First-principles data

Sc2Rh4TlAl in P4/mmm by MACE-MPA-0 (machine-learned potential) -> E_form -0.83 eV per atom